Calculated properties

We ran CHGNet 0.3.0 (machine-learned potential) on ZrSi2O6 (space group C222) (+4.5% shear, axes [001] and [100]) and found that its energy relative to the unstrained cell is 2.254 meV/atom and its shear stress is 0.962 GPa.
When face-centered cubic Tl (+4.5% shear, axes [001] and [110]) is calculated with DFT (PBEsol), the density of states within about 0.2 eV of the Fermi level is 0.525 states/eV per atom, the mean Fermi velocity is 11.71 10⁵ m/s, the energy relative to the unstrained cell is 1.439 meV/atom and the shear stress is 0.269 GPa.